{"compound": "CsSc₃(SeO₃)₂F₆", "space_group": "P3̄m1", "method": "r2SCAN", "average electron effective mass [mₑ]": 1.80}
{"compound": "Sr₂ZnGa₃", "space_group": "Fmmm", "method": "r2SCAN", "volume-specific absorption cross-section σ_abs/V of a small sphere in H₂O (400–700 nm) [μm²/μm³]": 23, "volume-specific absorption cross-section σ_abs/V of a small sphere in H₂O (700–1350 nm) [μm²/μm³]": 5.8}
{"compound": "Cr3GaC", "space_group": "Pm-3m", "method": "r2SCAN", "free-carrier plasma frequency [eV]": 3.05, "root mean square (RMS) electron velocity on the Fermi surface [×10⁵ m/s]": 3.28, "resistivity–mean free path product (ρλ) [×10⁻¹⁶ Ω m²]": 17.6, "transport spin polarization [%]": -34}
{"compound": "La₅Y₃S₈", "space_group": "R3̄m", "method": "r2SCAN", "free-carrier plasma frequency [eV]": 5.14, "root mean square (RMS) electron velocity on the Fermi surface [×10⁵ m/s]": 6.64, "resistivity–mean free path product (ρλ) [×10⁻¹⁶ Ω m²]": 13.4, "smallest principal plasma frequency [eV]": 5.10, "largest principal plasma frequency [eV]": 5.20, "ρλ product along the best axis [×10⁻¹⁶ Ω m²]": 12.8}
{"compound": "BaCu₂As₂", "space_group": "I4/mmm", "method": "r2SCAN", "wavelength at the reflectance minimum [nm]": 450, "reflectance at the dip minimum [%]": 29}
{"compound": "Ba₆SbI₃Br₂", "space_group": "C2/m", "method": "r²SCAN+rVV10", "electric field gradient Vzz at Sb [×10²¹ V/m²]": -0.31, "antimony electric field gradient (EFG) asymmetry parameter": 0.28, "absolute value of eQV_zz/h at the antimony nucleus [MHz]": 4.06, "highest ν_NQR(Sb) [MHz]": 1.20, "electric field gradient Vzz at Br [×10²¹ V/m²]": 1.24, "bromine electric field gradient (EFG) asymmetry parameter": 0.17}
{"compound": "ScHfPt₆", "space_group": "P4/mmm", "method": "r2SCAN", "volume per atom [Å3/atom]": 15.9}
{"compound": "SrEuH2Br2", "space_group": "P4mm", "method": "r2SCAN", "electric field gradient Vzz at Sr [×10²¹ V/m²]": 1.95, "strontium electric field gradient (EFG) asymmetry parameter": 0.00, "absolute value of eQV_zz/h at the strontium nucleus [MHz]": 14.4, "highest ν_NQR(Sr) [MHz]": 2.39, "electric field gradient Vzz at Eu [×10²¹ V/m²]": 5.48, "europium electric field gradient (EFG) asymmetry parameter": 0.00}